harmonic transition-state theory on optB88-vdW//rev-vdW-DF2 gives the reaction Ni(PF3)* → Ni* + PF3* on Ni-terminated δ-Ni2Si(100) (axes b < a < c) precovered with 8.6 SiCl per nm² (1.05 nm² cell) (remark: the same calculation in rev-vdW-DF2 missed its lab check on clean surfaces' barriers; the layer rearranges into a higher form than its reference, and a lower one may exist; the layer has a lower arrangement that the search missed) a log10 of the forward rate constant in s⁻¹ (200 °C) of 10.9, a log10 of the forward rate constant in s⁻¹ (300 °C) of 11.4 and a log10 of the forward rate constant in s⁻¹ (400 °C) of 11.7.

harmonic transition-state theory on r²SCAN+rVV10//rev-vdW-DF2 predicts that the reaction CO* → C* + O* on Al/Co-terminated CoAl(110) precovered with 6.6 AlCl per nm² (surface cell area 0.91 nm²) (remark: the same calculation in rev-vdW-DF2 missed its lab check on clean surfaces' barriers; the slab's lower magnetic state isn't used) has a log10 of the forward rate constant in s⁻¹ (200 °C) of -10.0, a log10 of the forward rate constant in s⁻¹ (300 °C) of -6.1, a log10 of the forward rate constant in s⁻¹ (400 °C) of -3.5 and a log10 of the backward rate constant in s⁻¹ (300 °C, per site at unit coverages) of -1.3.

harmonic transition-state theory on optB88-vdW//rev-vdW-DF2 gives the surface reaction CH₃CH_ads → CH₃_ads + CH_ads over Rh(100) (remark: the same calculation in rev-vdW-DF2 missed its lab check on barriers) a log10 of the forward rate constant in s⁻¹ (200 °C) of 3.0, a log10 of the forward rate constant in s⁻¹ (300 °C) of 4.8, a log10 of the forward rate constant in s⁻¹ (400 °C) of 6.0 and a log10 of the backward rate constant in s⁻¹ (300 °C, per site at unit coverages) of 0.5.

harmonic transition-state theory on rev-vdW-DF2 predicts that BH₃* + Br* → BH₂* + HBr* on W(110) (remark: this method missed its lab check on barriers; a lower path, on which other bonds change too, may exist) has a log10 of the forward rate constant in s⁻¹ (200 °C, per site at unit coverages) of -14.3, a log10 of the forward rate constant in s⁻¹ (300 °C, per site at unit coverages) of -9.3, a log10 of the forward rate constant in s⁻¹ (400 °C, per site at unit coverages) of -5.8 and a log10 of the backward rate constant in s⁻¹ (300 °C, per site at unit coverages) of 8.2.

harmonic transition-state theory on rev-vdW-DF2 gives the reaction HfCp2(NH)Cl* → HfCp2NCl* + H* on Hf/N-terminated HfN(100) (remark: this method missed its lab check on barriers; the barrier may be too low, as DFT didn't follow the whole path; the barrier may be far too high, as the path may not begin at the reactant's lowest pose) a log10 of the forward rate constant in s⁻¹ (200 °C) of -3.1, a log10 of the forward rate constant in s⁻¹ (300 °C) of -0.2, a log10 of the forward rate constant in s⁻¹ (400 °C) of 1.7 and a log10 of the backward rate constant in s⁻¹ (300 °C, per site at unit coverages) of 0.6.

harmonic transition-state theory on r²SCAN+rVV10//rev-vdW-DF2 predicts that CH₃CH(CH)O(ads) → CH₃CHCH(ads) + O(ads) on C54-TiSi₂(131) (Si/Ti termination, a < b < c) (remark: the same calculation in rev-vdW-DF2 missed its lab check on barriers) has a log10 of the forward rate constant in s⁻¹ (200 °C) of 5.2, a log10 of the forward rate constant in s⁻¹ (300 °C) of 6.6, a log10 of the forward rate constant in s⁻¹ (400 °C) of 7.6 and a log10 of the backward rate constant in s⁻¹ (300 °C, per site at unit coverages) of -6.8.

harmonic transition-state theory on optB88-vdW//rev-vdW-DF2 gives the dissociation of adsorbed SiHCl₃ into adsorbed SiHCl₂ and Cl on the I-covered, Si-terminated TaSi₂(10-12) surface (6.5 I nm⁻²) (surface cell area 1.53 nm²) (remark: the same calculation in rev-vdW-DF2 missed its lab check on clean surfaces' barriers; the surface itself rearranges; an adsorbed state may be short-lived; the layer rearranges into a higher form than its reference, and a lower one may exist; the search may have missed a lower arrangement of the layer) a log10 of the forward rate constant in s⁻¹ (200 °C) of -19.6, a log10 of the forward rate constant in s⁻¹ (300 °C) of -14.1 and a log10 of the forward rate constant in s⁻¹ (400 °C) of -10.3.

harmonic transition-state theory on r²SCAN+rVV10//rev-vdW-DF2 predicts that the reaction Si3H8* → SiH3SiH2* + SiH3* on Si-terminated tetragonal MoSi2(112) precovered with 3.6 (Cp) per nm² (surface cell area 1.65 nm²) (remark: the same calculation in rev-vdW-DF2 missed its lab check on clean surfaces' barriers; the barrier may be too high, as the path starts above the reactants' lowest state; the layer rearranges into a higher form than its reference, and a lower one may exist; the search may have missed a lower arrangement of the layer) has a log10 of the forward rate constant in s⁻¹ (200 °C) of -6.6, a log10 of the forward rate constant in s⁻¹ (300 °C) of -3.5, a log10 of the forward rate constant in s⁻¹ (400 °C) of -1.3 and a log10 of the reaction probability per collision from the gas (300 °C, if the layer doesn't block it) of -17.1.

harmonic transition-state theory on r²SCAN+rVV10//rev-vdW-DF2 predicts that the reaction Ir(cod)(Cp)* + O* → Ir(cyclo[CCHCHCHCH])(cod)* + OH* on Ir(211) (cod: 1,5-cyclooctadiene) (remark: the same calculation in rev-vdW-DF2 missed its lab check on barriers; an adsorbate's ring lies on the surface, and has nearly left its metal; the barrier may be far too high, as the path may not begin at the reactant's lowest pose) has a log10 of the forward rate constant in s⁻¹ (200 °C, per site at unit coverages) of -2.2, a log10 of the forward rate constant in s⁻¹ (300 °C, per site at unit coverages) of 0.4, a log10 of the forward rate constant in s⁻¹ (400 °C, per site at unit coverages) of 2.2 and a log10 of the backward rate constant in s⁻¹ (300 °C, per site at unit coverages) of -12.3.

harmonic transition-state theory on rev-vdW-DF2 predicts that the elementary step cyclo[CH₂CH₂CH₂CHCH]* → cyclo[CH₂CH₂CHCHCH]* + H* on D0₂₃-type ZrAl₃(110) with Al termination (remark: this method missed its lab check on barriers) has a log10 of the forward rate constant in s⁻¹ (200 °C) of 3.2, a log10 of the forward rate constant in s⁻¹ (300 °C) of 4.9, a log10 of the forward rate constant in s⁻¹ (400 °C) of 6.1, a log10 of the backward rate constant in s⁻¹ (300 °C, per site at unit coverages) of 4.5 and a log10 of the reaction probability per collision from the gas (300 °C) of -4.3.

harmonic transition-state theory on optB88-vdW//rev-vdW-DF2 gives the elementary step PH₃* → PH₂* + H* on the Al/Cu-terminated θ-CuAl₂(101) surface (remark: the same calculation in rev-vdW-DF2 missed its lab check on barriers) a log10 of the forward rate constant in s⁻¹ (200 °C) of 5.6, a log10 of the forward rate constant in s⁻¹ (300 °C) of 6.8, a log10 of the forward rate constant in s⁻¹ (400 °C) of 7.7, a log10 of the backward rate constant in s⁻¹ (300 °C, per site at unit coverages) of 2.8 and a log10 of the reaction probability per collision from the gas (300 °C) of -4.4.

harmonic transition-state theory on optB88-vdW//rev-vdW-DF2 predicts that the reaction cyclo[CH2CH2CH2CHCHCH]* → chd* + H* on Al/Ru-terminated RuAl(110) (chd: 1,3-cyclohexadiene) (remark: the same calculation in rev-vdW-DF2 missed its lab check on barriers) has a log10 of the forward rate constant in s⁻¹ (200 °C) of 11.3, a log10 of the forward rate constant in s⁻¹ (300 °C) of 11.6, a log10 of the forward rate constant in s⁻¹ (400 °C) of 11.8 and a log10 of the backward rate constant in s⁻¹ (300 °C, per site at unit coverages) of 7.5.

harmonic transition-state theory on r²SCAN+rVV10//rev-vdW-DF2 gives the reaction SiO* → O* + Si* on Si-terminated Mo3Si(110) precovered with 11.8 O per nm² (surface cell area 1.35 nm²) (remark: the same calculation in rev-vdW-DF2 missed its lab check on clean surfaces' barriers; the surface itself rearranges; the layer rearranges into a higher form than its reference, and a lower one may exist; the layer has a lower arrangement that the search missed; the barrier may be too high, as the path starts above the reactants' lowest state; the saddle has no imaginary mode on a rigid slab) a log10 of the forward rate constant in s⁻¹ (200 °C) of -0.5, a log10 of the forward rate constant in s⁻¹ (300 °C) of 1.8 and a log10 of the forward rate constant in s⁻¹ (400 °C) of 3.5.

harmonic transition-state theory on r²SCAN+rVV10//rev-vdW-DF2 gives the reaction CoCp2* → Co(cyclo[CCHCHCHCH])(Cp)* + H* on Co/Si-terminated CoSi(100) precovered with 1.9 (Cp) per nm² (1.56 nm² cell) (remark: the same calculation in rev-vdW-DF2 missed its lab check on clean surfaces' barriers; the energy of spin polarization is rev-vdW-DF2's; the slab's lower magnetic state isn't used; may be too fast, as any rise to the separated fragments isn't counted) a log10 of the forward rate constant in s⁻¹ (200 °C) of 12.2, a log10 of the forward rate constant in s⁻¹ (300 °C) of 12.3 and a log10 of the forward rate constant in s⁻¹ (400 °C) of 12.3.

harmonic transition-state theory on r²SCAN+rVV10//rev-vdW-DF2 gives HI* → H* + I* on I-precovered Mo(321) (6.3 I atoms/nm²) (surface cell area 1.11 nm²) (remark: the same calculation in rev-vdW-DF2 missed its lab check on clean surfaces' barriers; an adsorbed state may be short-lived) a log10 of the forward rate constant in s⁻¹ (200 °C) of 12.5, a log10 of the forward rate constant in s⁻¹ (300 °C) of 12.6 and a log10 of the forward rate constant in s⁻¹ (400 °C) of 12.7.

harmonic transition-state theory on RPBE//rev-vdW-DF2 predicts that the reaction Ni(iPr-amd)* + H* → Ni* + HiPr-amd* on Ni/Si-terminated NiSi(010) (axes b < a < c) (HiPr-amd: N,N'-diisopropylacetamidine, iPr-amd: N,N'-diisopropylacetamidinate) (remark: may include a sideways shift of the top layer, which this method favours) has a log10 of the forward rate constant in s⁻¹ (200 °C, per site at unit coverages) of -0.1, a log10 of the forward rate constant in s⁻¹ (300 °C, per site at unit coverages) of 2.2 and a log10 of the forward rate constant in s⁻¹ (400 °C, per site at unit coverages) of 3.9.